| Crystal | Space group | System | Functional | Remark | Isotropic ⁹¹Zr HFCC [MHz] |
|---|---|---|---|---|---|
| monoclinic ZrO2 | P21/c | Al on Zr's site next to N on O's site, charge +1, spin 1/2, on the O site with 3 Zr at a mean 2.09 Å, about C1 symmetry, nucleus: Zr with 7 O at 2.01 to 2.37 Å, 2.97 Å from the atom with the most spin | PBEsol on HSE06 geometries | this charge is never the stable one; the isotropic part is numerically unsure by about 3 MHz; the isotropic part lacks core polarization | -6.48 |
| ZrHfO4 | #7 | F_{O}-Sc_{Hf} pair, polar orthorhombic phase, Hf and Zr in alternate (001) planes, charge -1, spin 1/2, on the O site with 2 Hf and 1 Zr at a mean 2.11 Å, about C1 symmetry, nucleus: Zr with 6 O at 2.08 to 2.27 Å and 1 F at 2.34 Å, with the most spin | PBEsol on HSE06 geometries | hardly checked against measurements for such a metal; much of the isotropic part may be the PAW potential's error; the isotropic part is numerically unsure by about 3 MHz; the orbital term is left out, and may be large; the isotropic part lacks core polarization | 35.8 |